First-principles data

TPSS predicts that WPt2 (No. 139) (remark: doubtful: it includes the strain energy of another functional's geometry) has a ΔE_f of -0.18 eV per atom.
r²SCAN predicts that Pt7Cu (Fm-3m) has a theoretical bandgap energy of 0.00 eV.